asymmetric 52.2° Σ75 CSL boundary (3 -4 0)/(2 -11 10) decorated with carbon in RuAl (structure type CsCl), lowest-energy decoration found, 3.0 solute atoms per nm² | PBEsol (remark: not checked against measurements; the solute changed the boundary's structure) | average segregation energy per impurity atom with respect to its preferred site in bulk RuAl (negative = favourable): -1.33 eV